CrVCN (#160)
functional: SevenNet-0 (machine-learned potential)
formation enthalpy: -0.5 eV/atom

Ta2NbN3 (P-62m)
functional: r2SCAN
theoretical E_gap: 0.0 eV

Sn2WMoS8 (#25), (100) in-plane biaxial strain of -3%
functional: rev-vdW-DF2
D(E) averaged from about 0.4 eV below to about 0.4 eV above E_F: 0.354 states/eV per atom

ordered Ge0.8Sn0.2Se (#139)
functional: PET-OMat-S (machine-learned potential)
formation enthalpy: -0.2 eV/atom